cinnabar-type mercury selenide, external pressure of 2 GPa | r2SCAN+D3(BJ) | lattice constant a 4.208 Å | lattice constant c 9.706 Å | density 9.358 g/cm³ | mean distance to the nearest neighbour 2.538 Å | shortest distance from Hg to its first shell of neighbours 2.538 Å | longest distance from Hg to its first shell of neighbours 2.538 Å [experiment: HgSe (zincblende, F-43m) at ambient pressure: density = 8.2 g/cm³ (300 K)]